Formula, Space group, Functional, ab-plane hole mass [m_0], Effective mass of holes in the c direction [m_0]
In2SbP, I-42d, r2SCAN+rVV10, 0.42, 0.30